Simulation summary

compound	symmetry	case	theory	remark	formation energy [eV/atom]	experiment
ordered PtS1.25Se0.75	Pm	-	PBE+D3(BJ)	-	-0.43	-
AuCuK6O2	P-6m2	-	PBE+D3(BJ)	doubtful: it includes the strain energy of another functional's geometry	-0.54	-
O4TaV	I-4m2	FM ordering	PBEsol	-	-2.64	-
HfPtSe4	P2/m	-	PET-OMat-S+D3(BJ) (machine-learned potential)	-	-0.77	-
BiI2SbSe2	Pmn21	-	PBE+D3	doubtful: it includes the strain energy of another functional's geometry	-0.64	-
CuHgO2	P3m1	-	RPBE	-	-0.05	-
O4VW	Cmmm	-	PBE	-	-2.15	-
Al3La2O9Y	P4/mmm	-	r2SCAN	-	-3.58	-
WMoS2Se2	P-6m2	-	PBE+D3(BJ)	-	-0.80	-
AgNbO3 (silver niobate)	Cmcm	-	PBE	doubtful: it includes the strain energy of another functional's geometry	-1.83	-
I5Mg4P	P-62m	-	WC	-	-0.97	-
K5NaSe3	P-62m	-	LDA	doubtful: it includes the strain energy of another functional's geometry	-0.94	-
Bi2O8Sr3	R-3m	-	WC	-	-1.74	-
IrNbPtTa5	Pmm2	-	revPBE	doubtful: it includes the strain energy of another functional's geometry	-0.43	-
ordered NbS0.5Se1.5	P3m1	-	LDA	-	-1.00	-
Fe4Ni3Pt	P4/mmm	-	PBEsol	-	-0.09	-
CoMoSi4	P4/mmm	-	r2SCAN	-	-0.24	-
La3NbO14TaY3	P1	-	PBEsol	-	-3.48	-
Zn4Hg2SeSTe4	C2	-	r2SCAN	-	-0.47	-
CdGe3Rh	I4mm	-	PBE+SOC	doubtful: it includes the strain energy of another functional's geometry	-0.06	-
CSiO4	C2221	-	r2SCAN	-	-1.95	-
C2NbSi	P3m1	-	PET-OMat-S (machine-learned potential)	-	0.09	-
RuW	R-3m	-	r2SCAN	doubtful: it includes the strain energy of another functional's geometry	0.19	-
Mg4O7Zn3	R-3m	-	SevenNet-l3i5 (machine-learned potential)	-	-2.10	-
NbS4V	P-6m2	-	MACE-MPA-0 (machine-learned potential)	doubtful: it includes the strain energy of another functional's geometry	-0.91	-
SiO2 (silica)	I-4m2	-	PBE	doubtful: it includes the strain energy of another functional's geometry	-2.62	SiO2 (alpha quartz, P3121): formation enthalpy = -910.94 kJ/mol
AlO6Sb2Ti	Pmm2	-	PBEsol	-	-2.11	-
BiLu2P	R-3m	-	PBEsol	-	-1.14	-
Mo2NaO4	Fd-3m	-	PBE	not the ground state; doubtful: it includes the strain energy of another functional's geometry	-1.62	-
HfN3Zr2	C2/m	C2/m-ordered, unlike-pair fraction 44%	PBE	doubtful: it includes the strain energy of another functional's geometry	-1.87	-
ordered Cd0.5Hg0.5Se0.5Te0.5	P3m1	-	PBE	-	-0.35	-
Sn3PtSe8	P-3m1	-	LDA	doubtful: it includes the strain energy of another functional's geometry	-0.34	-